{"compound": "gas-phase dissociative ionization e⁻ + MeNHNH2 → CH3NNH2⁺ + H + 2 e⁻", "system": "parent molecule: methylhydrazine", "method": "CCSD(T)//ωB97X-D3(BJ)", "thermodynamic threshold energy at 0 K [eV]": 10.32}